Crystal & Symmetry & Case & Method & Remark & Result \\
\hline
In8PbSb & P4/m & - & r2SCAN meta-GGA & - & cell volume per atom 27 Å³/atom \\
Si2BAsO8 & P-4 & - & r2SCAN meta-GGA & - & net magnetic moment μ 0.0 μB per atom \\
Bi4Y2Nd4Sr2O6Te & I4mm, tetragonal & - & r2SCAN meta-GGA & - & width of the transparency window above the lowest plasmon 0.48 eV; hyperbolic bandwidth 1.70 eV; CIELAB chroma C*_ab 35; CIELAB L* 49; colour coordinate a* 33; b* -10 \\
Ag-Au-In compound Ag3Au3In & Imm2, orthorhombic & - & r2SCAN meta-GGA & - & cell volume per atom 18 Å³/atom \\
BaIn4Se7 & Pc & - & G0W0@r2SCAN, before the exciton & - & computed G0W0 band gap without excitonic effects 2.62 eV \\
potassium auride & Fm-3m, cubic & - & r2SCAN+rVV10 & - & cell volume per atom 35 Å³/atom \\
Y2LaSi6N11 & P4bm, tetragonal & - & DD-r2SCANH with spin-orbit coupling & - & computed band gap E_g 5.0 eV \\
LiAlW2Si3N8 & P63/mmc & - & Boltzmann equation in r2SCAN & - & off-diagonal share of the lattice thermal conductivity at 300 K from r2SCAN Boltzmann transport 1.50 %; κ_L,max/κ_L,min at 300 K (r2SCAN, BTE) 16.71; κ_lat along the lowest-conductivity axis (T = 300 K, BTE, r²SCAN) 5.85 W/m·K; average phonon linewidth-to-frequency ratio at 300 K from the Boltzmann transport equation with r2SCAN 0.59 %; r2SCAN direction-averaged lattice thermal conductivity κ_L at 300 K 67.1 W/m·K \\
MoRbSbO6 & Ima2, orthorhombic & - & r2SCAN meta-GGA & - & theoretical density 4.81 g/cc; energy above the convex hull of competing phases -22 meV atom⁻¹; energy of cohesion 4.85 eV atom⁻¹ \\
barium terbium sulfide (BaTb2S4) & Pnma, orthorhombic & - & r2SCAN+rVV10 & - & elastic shear modulus 35 GPa; Young modulus 89 GPa \\
Ti2N2F & C2/c, monoclinic & - & r2SCAN meta-GGA & - & bulk modulus K 177 GPa \\
W2NaSbO8 & P1, triclinic & - & r2SCAN meta-GGA & - & elastic shear modulus 19 GPa; Young modulus 48 GPa \\
Au-Zn compound AuZn2 & I4/mmm, tetragonal & - & r2SCAN meta-GGA & - & theoretical density 11.88 g/cc; energy above the convex hull of competing phases 24 meV atom⁻¹; energy of cohesion 2.30 eV atom⁻¹; total DOS at the Fermi energy 0.24 per eV per atom \\
AlCs2Te2I & I-4m2, tetragonal & (116) facet & r2SCAN meta-GGA & - & surface energy 0.2 J/m² \\
magnesium boride (Mg2B) & P-3m1, trigonal & - & r2SCAN meta-GGA & - & heat of formation -0.1 eV atom⁻¹ \\
Sc2TaAs2N & P63/mmc & - & r2SCAN+rVV10 & - & cell volume per atom 16 Å³/atom \\
Ge18Si5 & I-43m & - & r2SCAN meta-GGA & - & heat of formation 0.1 eV atom⁻¹ \\
TiTa4W4Sn & R3m & - & r2SCAN meta-GGA & - & elastic shear modulus 80 GPa; Young modulus 215 GPa \\
sodium magnesium vanadium oxide (NaMg4V3O12) & I-42d, tetragonal & - & r2SCAN meta-GGA & - & ion-clamped dielectric constant 3.46; lowest optical phonon frequency 117 1/cm; highest Γ-point phonon frequency including LO–TO splitting 937 1/cm; Pekar factor 1/ε_∞ − 1/ε_0 0.175 \\
YMoB4 & Pbam & start: r²SCAN, carriers: electrons & G0W0@r2SCAN, with spin-orbit coupling where it matters, at 300 K & - & G0W0 electron density-of-states effective mass 1.44 m0 \\
ScCdCuTl2Te4 & Cm, monoclinic & - & AMSET without the carriers' screening of phonons (r2SCAN's bands fitted to HSE06's, with spin-orbit coupling) & - & hole mobility at 600 K (AMSET) 14 cm2/V·s; peak thermoelectric power factor (PF) for holes calculated with AMSET at 600 K 6.5 μW/(cm K²); S (AMSET, p = 10¹⁹ cm⁻³, T = 600 K) 360 μV/K; dimensionless figure of merit at 600 K, optimized over hole concentration, for an assumed phonon thermal conductivity 0.31; AMSET hole mobility along the second-best axis at 600 K 17 cm2/V·s; 1/τ_POP (holes, pure crystal, 600 K) 242.4 per ps \\
Ti4CO2 & Cmmm, orthorhombic & (201) facet & r2SCAN meta-GGA & - & work function 3.0 eV \\
zirconium tin oxide (ZrSnO4) & Cmmm, orthorhombic & - & DFT (PBEsol) & - & heat of formation -2.6 eV atom⁻¹ \\
β-ditantalum nitride & - & (20-21) facet & r2SCAN meta-GGA & - & surface energy 3.0 J/m² \\
Ti-Ta-Mo compound TiTaMo & C2/m, monoclinic & - & r2SCAN meta-GGA & - & net magnetic moment μ 0.0 μB per atom \\
praseodymium indium telluride (Pr4InTe3) & Pm-3m, cubic & - & r2SCAN+rVV10 & 4f levels left out & computed band gap E_g 0.0 eV \\
SiC & Pnnm & - & G0W0@r2SCAN & - & computed minimum direct band gap (G0W0+SOC) 4.12 eV; computed G0W0+SOC direct–fundamental gap difference 0.51 eV \\
europium tantalum oxide (EuTa2O6) & Pnma, orthorhombic & temperature: 300 & Boltzmann equation in the hybrid HSE06 & without scattering by spins & directionally averaged HSE06 κ_L at 300 K 4.98 W/m·K; smallest principal value of the HSE06 BTE lattice thermal conductivity tensor at 300 K 3.29 W/m·K; κ_L,max/κ_L,min at 300 K (HSE06, BTE) 2.50 \\
Ge3Si3BAs & R3m, rhombohedral & temperature: 300 & Boltzmann equation in PET-MAD, on a structure that the potential relaxed and DFT didn't & - & wave-like tunneling fraction of κ_L at 300 K from the Boltzmann transport equation with a machine learning potential 0.29 %; proportion of heat-carrying phonon scattering due to 4-phonon interactions at 300 K (Peierls-Boltzmann equation, machine-learning force field) 4.5 %; phonon mean free path at which the normalized cumulative κ_L reaches 0.5 (BTE with an MLFF, T = 300 K) 443.3 nm; κ_ph(300 K) along a from Boltzmann transport with a machine-learned force field 45.14 W/m·K; lattice contribution to the thermal conductivity along b at 300 K (Boltzmann transport, ML interatomic potential) 45.14 W/m·K; c-axis lattice thermal conductivity at 300 K from the Boltzmann transport equation with a machine-learned potential 47.06 W/m·K \\
nickel dioxide & C2/m, monoclinic & - & r2SCAN+U+rVV10 & - & cell volume per atom 9 Å³/atom \\
Hg4K3RbSb4Te10Se2 & Pm, monoclinic & - & DD-r2SCANH with spin-orbit coupling & - & computed band gap E_g 1.5 eV \\
TiP2O6S & Fdd2, orthorhombic & - & at 0 K, r2SCAN+rVV10 & - & largest linear electro-optic coefficient at constant strain 34.88 pm/V; maximum clamped electro-optic figure of merit n³r 413.6 pm/V; maximum clamped electro-optic figure of merit n³r/ε (ε along the field) 36.32 pm/V \\